Calculated properties

We ran ωB97X-D3(BJ) on gaseous SnH3(hmds)⁻ (doublet, anion of: (bis(trimethylsilyl)amido)trihydridotin) and found that its length of the shortest bond between central Sn and ligand H is 1.743 Å, its longest Sn(center)–H(ligand) distance is 1.849 Å, its Sn–N interatomic distance is 2.327 Å, its θ_min(H–Sn–H) is 97 degrees, its widest H–Sn–H angle is 102 degrees and its smallest H–Sn–N bond angle is 93 degrees.